Computed values

* ScTeI in P3m1: r2SCAN+D3(BJ) cell volume per atom 33.3 Å^3/atom